Simulation summary

compound; space group; system; functional; result
ScInSiGeO7; P1; -; DFT-PBEsol; "cell parameter a 4.829 Å; unit-cell edge length b 5.437 Å; c-axis lattice parameter 5.442 Å"
CoNiRu; No. 44; -; DFT-PBEsol; "cell parameter a 2.553 Å; unit-cell edge length b 3.529 Å; c-axis lattice parameter 7.471 Å; calculated density 10.79 g/cm3; average nearest-neighbour interatomic distance 2.478 Å; minimum nearest-neighbour distance 2.476 Å"
Al₂NP; No. 160; point defect Se_P, biaxially strained by -1.5% in the ordered crystal's own (0001) plane, 1 out of 7; DFT-PBEsol; "cell parameter a 3.394 Å; c-axis lattice parameter 17.62 Å; average bond length at the dopant site (4 nearest neighbors) 2.377 Å; change in cell volume per atom 0.199 %"
In5N2P2As; I-4m2; -; DFT-PBEsol; "cell parameter a 3.944 Å; c-axis lattice parameter 27.58 Å; calculated density 5.719 g/cm3; average nearest-neighbour interatomic distance 2.357 Å; minimum nearest-neighbour distance 2.247 Å"
NaInF₄; No. 166; point defect Ca_In, 1 in every 4 substituted; DFT-PBEsol; "cell parameter a 3.825 Å; c-axis lattice parameter 18.35 Å; average bond length at the dopant site (8 nearest neighbors) 2.321 Å; change in cell volume per atom 0.895 %"
NiAl; -; (110) thin film, approximately 8 Å thick; DFT-PBEsol; "cell parameter a 2.863 Å; unit-cell edge length b 4.048 Å; average nearest-neighbour interatomic distance 2.431 Å; height difference Δz between the highest and lowest atoms 6.229 Å"
RhCo; R-3m; -; DFT-PBEsol; "cell parameter a 2.613 Å; c-axis lattice parameter 12.52 Å; calculated density 10.89 g/cm3; average nearest-neighbour interatomic distance 2.575 Å; minimum nearest-neighbour distance 2.575 Å"
Ta₃NbN₄O₄; No. 8; point defect C_N (next to 1 Nb and 1 Ta), 12.5% C substitution; DFT (r2SCAN); "cell parameter a 13.17 Å; unit-cell edge length b 3.865 Å; c-axis lattice parameter 6.764 Å; average bond length at the dopant site (2 nearest neighbors) 1.997 Å; change in cell volume per atom 0.964 %"